Simulation summary

Compound, Space group, System, Method, Result
In6N5P, P3m1, "(0001) biaxial strain, ε_∥ = +1.6%, ε_⊥ = 0", r2SCAN meta-GGA, average nearest-neighbor distance ⟨d_NN⟩ 2.213 Å; smallest first-neighbour distance of phosphorus 2.455 Å; d_max from P to its first coordination shell 2.603 Å
YCu2In, Fm-3m, cell parameters taken from ScCu2In, GGA-PBE, average nearest-neighbor distance ⟨d_NN⟩ 2.784 Å; avg. NN distance at the Y site (8 neighbors) 2.784 Å